Computed values

When gaseous BCl2(Me-amd)⁻ (doublet, anion of: dichloro(N,N'-dimethylacetamidinato)borane) is calculated with ωB97X-D3(BJ), the Hirshfeld spin population on the N,N'-dimethylacetamidinato ligand is 0.95.